Calculated properties

monoclinic AgB$_{3}$P$_{3}$ (Pm) was studied in DFT-LDA, where its DOS near E$_{F}$ (about ±0.2 eV) equals 0.160 states/eV per atom.
Ni3Al4 (C2/m) (+0.75% shear strain between [001] and [010]) was studied in GGA-PBEsol, where its nearest-neighbor distance averaged over all atoms equals 2.392 Å, its shortest Al nearest-neighbour distance equals 2.375 Å and its maximum distance from Al to its first-shell neighbors equals 2.491 Å.
Within DFT-LDA, tetragonal SnPb$_{3}$STe$_{3}$ (P4/mmm) (-0.5% (001) biaxial strain) is found to have a calculated band-gap energy of 0.0 eV.
Au2SnBi (P-6m2) was studied in revPBE, where its DOS near E$_{F}$ (about ±0.2 eV) equals 0.419 states/eV per atom.